Calculated properties

Within rev-vdW-DF2, adsorbed SiCl2 on W(110) (remark: this method missed its lab check; some starts fell apart, so it may be short-lived) is found to have a surface binding energy of the adsorbate, Eb (negative if bound) of -3.08 eV and a formation energy taking HCl(g), SiH4(g) and H2(g) as reference states of -3.28 eV.